At the r²SCAN level, trigonal Al<sub>3</sub>N<sub>2</sub>P (P3m1, trigonal) (remark: doubtful) shows a Drude plasma energy (mean over directions) of 1.680 eV, a Drude plasma energy (in the basal plane) of 1.808 eV and a resistivity times mean free path, ρλ (along c) of 119.9 10⁻¹⁶ Ω m². According to GGA-PBEsol, PtCu3 (Pm-3m) (at 6 GPa) has a Drude plasma energy (mean over directions) of 6.729 eV and a resistivity times mean free path, ρλ (mean over directions) of 8.391 10⁻¹⁶ Ω m². At the GGA-PBEsol level, trigonal Ag<sub>2</sub>Ga<sub>3</sub> (P-3m1, trigonal) shows a Drude plasma energy (mean over directions) of 7.835 eV, a Drude plasma energy (in the basal plane) of 7.651 eV, a Drude plasma energy (along c) of 8.192 eV, a resistivity times mean free path, ρλ (mean over directions) of 9.101 10⁻¹⁶ Ω m², a resistivity times mean free path, ρλ (in the basal plane) of 9.604 10⁻¹⁶ Ω m² and a resistivity times mean free path, ρλ (along c) of 8.238 10⁻¹⁶ Ω m². At the GGA-PBEsol level, In2Ni (I4/mcm) (on the lattice of Zr2Ni) shows a Drude plasma energy (mean over directions) of 6.629 eV, a Drude plasma energy (in the basal plane) of 7.032 eV, a Drude plasma energy (along c) of 5.737 eV, a resistivity times mean free path, ρλ (mean over directions) of 9.679 10⁻¹⁶ Ω m², a resistivity times mean free path, ρλ (in the basal plane) of 8.866 10⁻¹⁶ Ω m² and a resistivity times mean free path, ρλ (along c) of 11.85 10⁻¹⁶ Ω m².